DFT results

crystal  case  method  remark  log10 of the forward rate constant in s⁻¹ (200 °C)  log10 of the forward rate constant in s⁻¹ (300 °C)  log10 of the forward rate constant in s⁻¹ (400 °C)
RuOF4* → RuF4* + O* on Ru(0001) precovered with 23.6 B/nm²  in-plane cell area 1.02 nm²  harmonic transition-state theory on r2SCAN+rVV10//rev-vdW-DF2  the same calculation in rev-vdW-DF2 missed its lab check on clean surfaces' barriers; it may split as it lands; the layer has a lower arrangement that the search missed; the surface itself rearranges; the layer rearranges into a higher form than its reference, and a lower one may exist; the search may have missed a lower arrangement of the layer; may be too fast, as any rise to the separated fragments isn't counted; further bonds break past the saddle  9.8  10.3  10.6
the reaction Rh(CH3C(O)CHC(CH2)O)(acac)2* → Rh(acac)2* + CH3C(O)CHC(CH2)O* on Rh(111) precovered with 23.5 B per nm²  1.57 nm² cell, acac: acetylacetonate  harmonic transition-state theory on RPBE//rev-vdW-DF2  the surface itself rearranges; the layer rearranges into a lower form than its reference; the layer has a lower arrangement that the search missed; counts from the reactant's rearranged layer; the search may have missed a lower arrangement of the layer  10.6  11.2  11.6